{"formula": "Sr2ScO3F", "sg": "P4/nmm", "case": "(100) surface, 8.0 Å film", "xc": "r²SCAN", "ionization potential [eV]": 4.7}
{"formula": "SrSnS3(11-20) surface", "sg": "R-3, #148", "case": "6.8 Å thin film", "xc": "MS0", "ionization potential [eV]": 6.0}
{"formula": "MgBe2Zn2S5(11-20) surface", "sg": "R3m, #160", "case": "3.7 Å thin film", "xc": "N12-SX", "ionization potential [eV]": 7.0}
{"formula": "Mg3S2Se", "sg": "Cc", "case": "(010) surface, 12.2 Å film", "xc": "DFT-LDA", "ionization potential [eV]": 6.5}